Simulation summary

DFT (r2SCAN) gives Cs2NaRhF6 in Fm-3m ((001) plane strained biaxially by +4.5%, remaining dimensions unchanged) a total (electronic + ionic) dielectric constant of 10.